DFT results

## Zn diffusion along the coincidence interface of Cu(111) with bcc Ta(110), matched at 14:10 surface cells, rotated by 10.2°, Ta strained by 3.1% and -2.7%
RPBE results
remark: the same calculation in r2SCAN missed its lab check; an idealized interface
migration barrier of the pair of substitutional Zn and a vacancy on Cu sites (along [-101]): 0.97 eV
migration barrier of the pair of substitutional Zn and a vacancy on Cu sites (along [1-21]): 0.97 eV